Calculated properties

At the r2SCAN+rVV10 level, cubic Rb4Pa3NpS12 (Im-3m, no. 229) shows an effective DOS N_v (T = 300 K) of 1.7e+20 cm⁻³, a splitting between the top valence band and the next same-spin band of 0.00 eV and a ΔE to VB top of opposite spin of 0.03 eV.